PBE0 run on tetragonal RhTi finished: spin contribution to the Ti magnetic moment = 0.23 Bohr magnetons